Simulation summary

r2SCAN gives LaCe3B24 in P4/mmm a ΔEf of -0.60 eV per atom.
r2SCAN predicts that Zr3NiPt2Zn2Al in Amm2 has a mean Bader atomic volume of zirconium of 13.7 Å³, a mean Bader atomic volume of nickel of 19.1 Å³, a mean Bader atomic volume of platinum of 25.9 Å³, a mean Bader atomic volume of zinc of 15.2 Å³ and a mean Bader atomic volume of aluminum of 9.2 Å³.